Crystal & Functional & q_Ti (Hirshfeld, product 1) [e] & r(H–Cl) for the bond formed in the second product [angstrom] & Mayer bond order (MBO) of the newly formed H–Cl bond in the second product \\
\hline
the gas-phase abstraction Ti(N(CH3)2)2Cl2 + H → Ti(N(CH3)2)2Cl + HCl & ωB97X-D3(BJ) & 0.46 & 1.28 & 0.99 \\